Computed values

rev-vdW-DF2//r²SCAN+rVV10 run on Si0.5Ge0.5(100)-(2×1), with one H on each dimer atom, reaction PH2(tBu) → PH2* + tBu* (opening one of the surface's Si-Ge bonds; PH2(tBu) = (tert-butyl)phosphine), 1.22 nm² cell (remark: not checked against measurements; one random arrangement of the alloy) finished: reaction energy (from the separated reactants to the adsorbed products, with the surface annealed) = -0.16 eV
transition-state theory on r²SCAN+rVV10 run on aminated (001) facet of monoclinic HfO2 with bridge sites occupied by NH2 at 3.8 groups/nm² and OH at 3.8 groups/nm², reaction N-H* + HfCl4 → N-HfCl3* + HCl at a full inhibitor layer of butanethiol (bound by BuSH + NH2* → C4H9S* + NH3; 3.8 per nm²), less one molecule per cell,, at a gas pressure of 10 Pa, in a 1.06 nm² simulation cell (remark: not checked against measurements; an unconfirmed saddle; the slab has a lower form; with estimated vibrations) finished: log10 of the net rate per site in s⁻¹, ignoring competing reactions (150 °C) = -13.5, log10 of the net rate per site in s⁻¹, ignoring competing reactions (250 °C) = -8.4, log10 of the net rate per site in s⁻¹, ignoring competing reactions (350 °C) = -5.0
r²SCAN+rVV10 run on bare Cu(111), reaction Mo(C6H6)2 → C12H11Mo* + H* (by C-H scission), 0.88 nm² cell (remark: not checked against measurements; a structure isn't fully relaxed) finished: reaction energy (from the separated reactants to the adsorbed products, with the surface annealed) = -1.44 eV
transition-state theory on r²SCAN+rVV10 (no better than guessing on published processes) run on Si(100)-(2×1), with one OH and one H on each dimer, and every OH on the same side of the row versus amorphous SiO2 with 4.1 OH per nm², initial uptake of (cyclopentadienyl)tris(dimethylamido)hafnium with no inhibitor, precursor at 10 Pa (remark: this method missed its lab check on sticking probabilities; first steps on ideal surfaces, not a film's selectivity; one patch of a glass that a learned potential made; the slab has a lower form; this approach missed its lab check on selectivity) finished: log10 of the uptake rate on hydroxylated Si over that on SiO2 (150 °C) = 0.0, log10 of the uptake rate on hydroxylated Si over that on SiO2 (250 °C) = 0.0, log10 of the uptake rate on hydroxylated Si over that on SiO2 (350 °C) = -0.1
r²SCAN+rVV10 run on bare W(110), reaction [C5H8N]* + Hf(NMe2)4 → NMe2* + [C5H8N]Hf(NMe2)3* (Hf(NMe2)4 = tetrakis(dimethylamido)hafnium) at a full inhibitor layer of pentanenitrile (bound by BuCN → C5H8N* + ½ H2; 2.7 per nm²), 1.48 nm² cell finished: Bader charge of the reacting W atom at the transition state = 0.54 e, Bader charge of the reacting Hf atom at the transition state = 2.41 e
ωB97M-V//r²SCAN+rVV10 run on amorphous SiO2 with 4.1 OH/nm², reaction O-[C3H9Si]* + Ru(EtCp)(NC4H4) → O-Ru(NC4H4)* + [C3H9Si]EtCp (Ru(EtCp)(NC4H4) = (ethylcyclopentadienyl)(pyrrolyl)ruthenium) at a full inhibitor layer of (dimethylamino)trimethylsilane (bound by SiMe3(NMe2) + H* → SiC3H9* + C2H7N; 2.8 per nm²), less one molecule per cell,, slab cell with a surface area of 1.45 nm² (remark: not checked against measurements; one patch of a glass that a learned potential made; the slab has a lower form) finished: reaction energy (from the separated reactants to the adsorbed products) = 2.71 eV, reaction energy (from the separated reactants to the separated products) = 3.72 eV
r²SCAN+rVV10 run on clean Mo(110) surface, reaction C3H9Si* + H2 → C3H10Si + H* at a full inhibitor layer of (diethylamino)trimethylsilane (bound by SiMe3(NEt2) → C4H10N* + SiC3H9*; 1.3 per nm²), slab cell with a surface area of 1.54 nm² (remark: this method missed its lab check on layers' densities and losses) finished: reaction energy (from the separated reactants to the separated products) = 0.58 eV
r²SCAN+rVV10 run on clean Ru(0001) surface, reaction HfCl4 → HfCl3* + Cl* at a full inhibitor layer of imidazole (bound by imidazole → C3H3N2* + ½ H2; 4.4 per nm²), slab cell with a surface area of 1.57 nm² (remark: not checked against measurements; the inhibitors move aside, over an unknown barrier) finished: reaction energy (from the separated reactants to the adsorbed products) = -1.07 eV